Calculated properties

Q: What does r²SCAN give for Ga₄Al₂P₃As₃ (P-4m2, tetragonal)?
A: The hole mass (harmonic mean over directions) is 0.223 m_e.

Q: What does GGA-PBEsol give for CsKTe (F-43m, cubic) (remark: doubtful)?
A: The hole mass (harmonic mean over directions) is 1.961 m_e.

Q: What does LDA give for KAl2NbO6 (R3) (remark: doubtful)?
A: The hole mass (harmonic mean over directions) is 3.556 m_e.

Q: What does r²SCAN give for LuZnAsO (P4/nmm, tetragonal) (remark: doubtful)?
A: The hole mass (harmonic mean over directions) is 0.361 m_e.

Q: What does r²SCAN give for CdHg₂ZnS₄ (P3m1, trigonal)?
A: The hole mass (harmonic mean over directions) is 0.243 m_e.

Task: estimate the r²SCAN result for BaSrPb₄Te₆ (C2/m, monoclinic).
Answer: hole mass (harmonic mean over directions) 0.220 m_e, highest zone-centre vibration of the computed cell 142.8 cm⁻¹ and energy of mixing from SrPb2Te3 and BaPb2Te3 in the Immm structure -0.367 meV/atom

Task: estimate the PBEsol+D3(BJ) result for NaBaBi (F-43m) (remark: doubtful).
Answer: hole mass (harmonic mean over directions) 0.857 m_e

Q: What does GGA-PBEsol give for KRbAsOF₅ (Imm2, orthorhombic) (remark: doubtful)?
A: The hole mass (harmonic mean over directions) is 3.577 m_e.